[RPBE on rescaled PBEsol geometries] Cu in Fm-3m, (132) surface, unreconstructed, vicinal to (111) (remark: not checked against measurements): surface energy γ = 1.31 J/m^2; vs lab value: Cu (Fm-3m): mean surface energy = 1.65 J/m² (solid-vapour)
[HSE06 on r2SCAN geometries] a-InZnO (In:Zn = 1:5), O atom (bonded to 1 In and 3 Zn; 3.01 Å from the defect) at an O vacancy holding one H (charge +1; as H on metal; the missing O was bonded to 4 Zn; nearest metals Zn at 2.0 Å, Zn at 2.1 Å, Zn at 2.2 Å, Zn at 2.6 Å and Zn at 3.6 Å) (remark: such values missed their lab check; a learned potential made the glass; includes a lasting rearrangement of the glass): ¹⁷O quadrupole coupling C_Q (eQV_zz/h) = -1.74 MHz
[r²SCAN] hexagonal La2O3 in P-3m1, interstitial Cu (remark: the spin is unsure; a lower state may be missing): number of unpaired spins in charge state +3 = 0.0, number of unpaired spins in charge state +2 = 1, number of unpaired spins in charge state +1 = 0.0, number of unpaired spins in charge state -1 = 0.0, Cu local moment for q = +2 (PAW sphere) = 0.48 Bohr magnetons
[PBEsol on r2SCAN geometries] TiAlN2 in #141, Na substituting for Al, atomically ordered alloy (remark: not checked against measurements): E_sol(Na), μ_Na = E_bulk(Na), μ_Al = E_bulk(Al) = 1.80 eV
[HSE06-D3(BJ)//r2SCAN+rVV10] hydrogen-passivated silicon (110) surface, reaction SiH3CH3(g) + H* → SiH2CH3* + H2(g) (exchange with a surface group; the molecule's Si atom gives one of its own H atoms to the leaving group, and takes the surface's) at a surface Si atom, periodic cell with a 1.25 nm² cross section (remark: not checked against measurements; a lower path may exist): reaction barrier with respect to the adsorbed initial state = 2.57 eV, E(TS) − E(separated reactants) = 2.30 eV, reverse barrier from the adsorbed products = 2.51 eV, overall ΔE‡ including the desorption step (greatest rise from any state to any that follows it) = 2.57 eV
[transition-state theory on CCSD(T)//PBE0-D3(BJ) with Lindemann falloff] gas-phase reaction SiH2I2 → SiHI + HI (remark: the same calculation in ωB97M-V missed its lab check on main-group rates; the saddle lies below the separated products): base-10 logarithm of the reaction rate constant in s⁻¹ at 300 °C in N2 at 100 Pa = -9.0
[PBE0-D3(BJ)//ωB97X-D3(BJ)] gaseous Ag(PF3), name: (trifluorophosphine)silver (remark: not checked against measurements): ionisation energy (vertical) = 7.10 eV, IE_ad = 6.51 eV, EA (vertical) = 1.13 eV, EA_adiab = 1.44 eV, anion vertical detachment energy = 1.57 eV
[LDA] monoclinic (P21/c) ZrO2 with Ba on 3.12% of the cation sites and compensating vacancies on 1.56% of the O sites, clamped to the polar phase's (111) plane at +2% biaxial strain, in its own lowest orientation, one quasi-random Zr31BaO63 cell (remark: not checked against measurements): mean static dielectric constant at fixed strain = 20.9, clamped out-of-plane static dielectric constant, long axis tilted ~55° and 2-fold axis ~55° from the film normal, the normal lying within the obtuse angle = 21.8, average high-frequency dielectric constant ε∞ = 5.44, minimum principal value of the static relative permittivity tensor at fixed strain = 18.0, middle principal static relative permittivity at fixed strain = 22.0, largest eigenvalue of the static dielectric tensor at fixed strain = 22.8
[r2SCAN+rVV10] amorphous Al2O3 with 7.2 OH/nm², band of the bend of OH bonded to Al (one mode per cell) at the reacting site before the step O-H* + SiMe3(NMe2) → O-SiMe3* + HNMe2, lateral cell size 1.1 nm² (remark: one small patch, and a learned potential made the glass): fraction of the band's vibrational character from the assigned motion = 73 %
[r2SCAN molecular dynamics] Pt(111) without adsorbates, one impact of a neutral 6.8 eV Xe atom, approach at 30° from perpendicular, extrapolated incoming path passing two first-layer Pt atoms at 1.91 and 0.58 Å, target temperature 0 K, depth increasing inward from the highest host atom (remark: one trajectory, not a mean): distance of the incident particle from the nearest target atom 1.3 fs into the simulation = 4.43 angstrom, distance of the incident particle from the nearest target atom 24 fs into the simulation = 3.79 angstrom, distance of the incident particle from the nearest target atom 44.4 fs into the simulation = 3.24 angstrom, distance of the incident particle from the nearest target atom 64.9 fs into the simulation = 2.74 angstrom, distance of the incident particle from the nearest target atom 86.6 fs into the simulation = 2.35 angstrom, distance of the incident particle from the nearest target atom 119.7 fs into the simulation = 2.17 angstrom
[r2SCAN + Boltzmann transport with a constant relaxation time] orthorhombic Ta2NiSe5, relaxed using the r2SCAN functional, a the shortest axis and c the longest (remark: this method missed its lab check on Hall coefficients for a constant mean free path; without dispersion, so weakly bound layers or chains may lie too far apart; the mean Hall coefficient's sign depends on the scattering that is assumed; so anisotropic that a polycrystal's value can lie far from the mean): ordinary low-field Hall coefficient RH for B ∥ a at 295 K (negative for electrons) = -20.5 ×10⁻¹⁰ m³/C, ordinary Hall coefficient for B ∥ b and ωcτ ≪ 1 at 295 K (RH < 0 for electrons) = 134 ×10⁻¹⁰ m³/C, ordinary Hall coefficient R0 in the low-field limit (T = 295 K, H ∥ c, negative for electrons) = -59.5 ×10⁻¹⁰ m³/C, ordinary Hall coefficient R0 in the weak-field limit at 295 K, averaged over directions (negative for electron-like carriers) = 18.0 ×10⁻¹⁰ m³/C
[RPBE//rev-vdW-DF2] Al(CH3)3_ad → Al(CH3)2_ad + CH3_ad on Ru-precovered RuAl(100) (Al-term., 22.3 Ru_ad/nm²), simulation cell of 1.07 nm² in the surface plane (remark: the program warned about an electronic state; the layer is metastable; no saddle was found on the path): E_max of the proposed path vs. gas-phase reactant = -1.96 eV, coverage-induced shift of the proposed path's energy maximum (vs. clean surface, gas-phase reference) = -2.26 eV
[ωB97M-V//ωB97X-D3(BJ)] gas-phase bond fission of Ga(SiCl3)Cl2 yielding Ga(SiCl3)Cl + Cl (remark: not checked against measurements): bond strength (BDE, 0 K) = 4.19 eV
[HSE] HfZrO4 in Cmmm, Si on O's site, on the 4g site with 1 Hf + 2 Zr neighbours at a mean 2.10 Å (remark: a charge may not be stable; the host's gap may be too narrow): E(2-/3-) - E_VBM = 4.72 eV, E_CBM - E(2-/3-) = 0.60 eV, E(3-/4-) - E_VBM = 4.85 eV, E_CBM - E(3-/4-) = 0.46 eV
[HSE] hafnon (HfSiO4), missing Hf atom, minimum-energy configuration at every charge state (remark: not checked against measurements): relaxation volume of the defect with charge 0 = 3.9 Å³, biaxial strain coefficient of the formation energy, (001) plane, tensile strain positive, charge state q = 0 = -16 meV/%, dE_f/dε (uniaxial stress ∥ [100], tensile ε > 0, q = 0) = -8 meV/%
[r2SCAN+rVV10//rev-vdW-DF2] the reaction Mo(NH2)Cl3* → Mo(HCl)(NH)Cl2* on Mo/N-terminated β-Mo2N(001) (remark: this method puts whole depositions too far uphill; may include the slab's own magnetism): energy of reaction with all species adsorbed separately = 2.60 eV
[LAK on r2SCAN geometries] amorphous InGaZnO4 cooled from the melt at 3 K/ps, Ga atom (neighbours O at 1.87, 1.90, 1.96, 1.96 and 2.02 Å; nearest metal In at 2.95 Å; 4.26 Å from the defect) at interstitial H (charge 0; as H on metal; nearest metals Zn at 1.8 Å, Ga at 2.7 Å, Zn at 2.8 Å, Ga at 3.1 Å and Ga at 3.2 Å) (remark: a learned potential made the glass; the isotropic part lacks core polarization; this form is never the stable one in HSE06): Fermi contact term of the ⁶⁹Ga nucleus = 4.9 MHz, principal value of A(⁶⁹Ga) with the smallest magnitude = 2.4 MHz, intermediate-magnitude ⁶⁹Ga A-tensor principal component = 2.5 MHz, principal ⁶⁹Ga HFCC (largest in magnitude) = 9.9 MHz
[HSE06 on r2SCAN geometries] amorphous phase of In-Ga-Zn-O with 3:1:1 cation stoichiometry, nearest metal to an H on metal at interstitial H (charge -1) (remark: such values missed their lab check, which had only other elements; a learned potential made the glass; most sites include a lasting rearrangement of the glass; most sites probably have a lower form): average absolute ¹¹⁵In quadrupole coupling constant C_Q over 10 sites occupied by In = 300 MHz, min. absolute ¹¹⁵In QCC (C_Q, 10 In sites) = 172 MHz, largest absolute ¹¹⁵In quadrupole coupling constant C_Q among 10 sites where the atom is In = 452 MHz, 1σ dispersion in the magnitude of C_Q (e²qQ/h) for ¹¹⁵In over 10 indium sites = 85 MHz, size of the quadrupole coupling C_Q of ¹¹⁵In (mean over the 3 sites where it's bonded to 4 O and 1 H) = 319 MHz, size of the quadrupole coupling C_Q of ¹¹⁵In (mean over the 7 sites where it's bonded to 5 O and 1 H) = 293 MHz
[scalar-relativistic Hartree-Fock] isolated neutral Te–Cs atom pair, unrestricted formalism, lowest electronic state obtained (remark: unlike r2SCAN's): difference between the numbers of majority- and minority-spin electrons at 0.6 Å = 3
[transition-state theory on r2SCAN+rVV10] otherwise H-saturated 4H-SiC(11-20), reaction Br* + H* → HBr(g) (recombinative desorption) at two bonded surface atoms (Si-Br and C-H), 1.07 nm² slab cell (remark: this method missed its lab check on barriers; the products lie above the transition state; the saddle may be that of another motion): log10[k(1100 °C)/s⁻¹] = 1.6, log10[k(1350 °C)/s⁻¹] = 3.7, log10[k(1600 °C)/s⁻¹] = 5.2
[r²SCAN] amorphous phase of In-Ga-Zn-O with 2:2:1 cation stoichiometry, O atom (bonded to 1 In, 2 Ga and 1 Zn; 3.35 Å from the defect) at interstitial H (charge +1; as a hydroxyl; nearest metals In at 2.6 Å, Ga at 2.6 Å, In at 2.7 Å, Ga at 2.7 Å and Ga at 3.0 Å) (remark: not checked against measurements; a learned potential made the glass; without the cell's charged background, about 0.2 eV higher per unit of positive charge; with the core hole its sign may differ): O 1s XPS binding energy shift (initial-state approximation) referenced to the mean of all O sites in the defect-free film = 0.46 eV, initial-state O 1s core-level binding energy shift relative to the same atom in the defect-free structure = 0.38 eV
[r2SCAN+rVV10 + harmonic transition-state theory on rescaled rev-vdW-DF2 geometries and vibrations] outward diffusion of B at the Al/Ni-terminated NiAl(110) surface, 1.4 B atoms/nm², from its most stable site up to 2.15 Å deep to that on the surface (remark: not checked against measurements): rate constant at 200 °C expressed as log₁₀(k/s⁻¹) = 11.7, rate constant at 300 °C expressed as log₁₀(k/s⁻¹) = 11.9, rate constant at 400 °C expressed as log₁₀(k/s⁻¹) = 12.1
[HSE06 + Boltzmann transport with a constant mean free path] SrPtAs in P63/mmc, r2SCAN structure (remark: not checked against measurements): transverse Lorentz-force magnetoresistance Δρ/ρ (mean over three axes, B × MFP = 100 T nm) = 0.40 %, transverse Lorentz-force magnetoresistance Δρ/ρ (mean over three axes, B × MFP = 1000 T nm) = 17 %, longitudinal Lorentz-force magnetoresistance Δρ/ρ0 (three-axis mean, B × mean free path = 100 T nm) = 0.13 %, longitudinal Lorentz-force magnetoresistance Δρ/ρ0 (three-axis mean, B × mean free path = 1000 T nm) = 2.5 %
[DD-RSH-CAM] trigonal LiNbO3, Mo substituting for Li: r_min(Mo–O), charge state q = -1 = 2.12 angstrom, molybdenum displacement from the lattice site in the -1 charge state = 0.43 angstrom
[r2SCAN+rVV10] clean TiN(100), reaction Ru(tmm)(CO)3 → Ru(tmm)(CO)2* + CO* (Ru(tmm)(CO)3 = tricarbonyl(trimethylenemethane)ruthenium) at a full inhibitor layer of butanal (bound by butanal → C4H7O* + ½ H2; 5.6 per nm²), less one molecule per cell,, lateral cell area: 1.78 nm²: Bader charge on the reacting Ti atom in the transition state = 1.85 e, Bader charge on the reacting Ru atom in the transition state = 0.77 e, Bader charge on the reacting C atom in the transition state = 0.73 e
[ωB97M-V//r2SCAN+rVV10] clean InP(001)-2×4 with mixed dimers, reaction H2S(g) → SH* + H* (dissociative adsorption; SH goes to the In atom and H to the P atom) at the two atoms of one dimer (bare In and bare P), 2.77 nm² cell (remark: not checked against measurements): adsorption energy prior to reaction, negative for binding = -0.50 eV, E(product) − E(separated reactants) = -1.17 eV
[HSE] monoclinic ZrO2 in P21/c, Cu on Zr's site, charge +1, spin 1, about C1 symmetry, nucleus: O with 3 Zr at 2.04 to 2.19 Å, 2.85 Å from the atom with the most spin (remark: a lower, rearranged state exists): local p-channel spin population (PAW-sphere projection) = 0.023 electrons
[HSE06-D3(BJ)//r2SCAN+rVV10] OH,H-co-terminated Ge(100)-(2×1), one OH and one H per dimer, with same-side placement of every OH in the row, etch step (*Ge)2(*GeH)Ge(OH) + HF(g) + H2O(g) → (*Ge)2(*GeH)GeF + H2O(g) + H2O(g) (HF replacing OH, with H2O as the proton's relay), at a site where one Ge atom starts bonded to O at 1.80, Ge at 2.44, Ge at 2.45, Ge at 2.51 Å, 1.28 nm² cell (remark: not checked against measurements): total co-adsorption energy of the two molecules in the initial state, negative for binding = -1.32 eV, energy of the separated products relative to the separated reactants = -0.24 eV, energy of the adsorbed products relative to the separated reactants, before desorption = -1.06 eV, total desorption energy of both gaseous products = 0.83 eV
[RPBE on rescaled r2SCAN geometries] MoSi2 in #139, self-supporting film (orientation (110), thickness 0.68 nm), 3 atomic planes, ordered array of 5.6 H adatoms per nm² on the upper surface, at 300 K, current flow in the [1-1-1] direction (remark: not checked against measurements): conductance per unit width in the ballistic limit = 3.48 G₀/nm, ballistic Landauer conductance per cross-sectional area G/A = 0.394 ×10¹⁵ S/m², (G_bal/A)/(G_bal/A)_bulk = 2.71, fraction of bulk conductivity at the same constant scattering time = 1.68, ballistic conductance relative to the clean film along the same crystal direction = 0.650
[PBEsol + Boltzmann transport] fluorite AuAl2(110) with 16.3 O atoms per nm², deposited at random and annealed, sample-averaged (N = 2), 153 Å² surface area per cell (remark: the same calculation in r2SCAN missed its lab check on pure metals; the bare face reconstructs in this cell): diffusivity of surface scattering, 1 - p (0 if perfectly specular) = 0.903, current-direction-averaged slope of film resistivity versus inverse thickness per surface, thick-film limit = 15.87 μΩ cm nm, one surface's contribution to (ρ − ρ0)d in a thick film with current along [1-10] = 15.76 μΩ cm nm, one surface's contribution to (ρ − ρ0)d in a thick film with current along [001] = 15.98 μΩ cm nm
[HSE06 on r2SCAN geometries] amorphous In2O3 (a-In2O3), O atom (bonded to 3 In; to 4 In without the defect; 1.65 Å from the defect) at interstitial H (charge -1; as a hydroxyl; nearest metals In at 2.3 Å, In at 2.6 Å, In at 2.7 Å, In at 2.8 Å and In at 3.0 Å) (remark: such values missed their lab check; a learned potential made the glass; it may ionize in a larger cell; metals trap two of the electrons, and in HSE06 such forms are almost never as stable as charge +1; includes a lasting rearrangement of the glass): ¹⁷O quadrupole coupling C_Q (eQV_zz/h) = 2.45 MHz
[ωB97M-V//r2SCAN+rVV10] GaN(0001) surface with spectator H adatoms away from the reaction site, reaction OH* + H* → O* + H2(g) (elimination from an adsorbed fragment; the group's H leaves with the other site's H) at two neighbouring top atoms (Ga-OH and Ga-H), H coverage of 3/4 monolayer, surface supercell of 1.05 nm² (remark: not checked against measurements; the surface rearranged as it relaxed): activation energy = 1.62 eV, reverse barrier from the adsorbed products = 0.36 eV